DFT results

Calculations on Mn at the coincidence interface of Ru(0001) with Ti-terminated TiN(111) (one solute atom per 1.01 nm², matched at 16:13 surface cells, rotated by 13.9°, TiN strained by 0.3% and 0.3%) with r2SCAN (remark: not checked against measurements; an idealized interface, with no sites tried inside the TiN; the conductor would break within itself first) yield an E_seg^FS, solute from a bulk substitutional site in Ru to the Ru fracture surface (negative = binding) of -0.70 eV. With DD-r2SCAN, we obtain for the point defect Mg_Zn in wurtzite ZnO [P6_3mc] (lowest formation energy configuration for each q) (remark: not checked against measurements) an algebraically smallest eigenvalue of P_ij, the elastic dipole tensor, in the 0 charge state (positive if the crystal expands) of -0.4 eV, a middle principal value of the elastic dipole tensor P_ij at q = 0 (positive = expands the crystal) of 0.0 eV and a maximum eigenvalue of the elastic dipole tensor P_ij for q = 0 (positive = expansive) of 0.0 eV.